Simulation summary

At the r²SCAN level, tetragonal NiRu₂Al₃ (P4/mmm, No. 123) shows a width of hyperbolic range of 0.00 eV and a mean interband ε2 from 800 to 2500 nm of 28.

At the r²SCAN level, Tl2Au4S3 (Pmmn) shows a calculated band gap of 1.34 eV. Experimentally, Tl2Au4S3 (phase not stated) has a band gap of 1.63 eV (direct).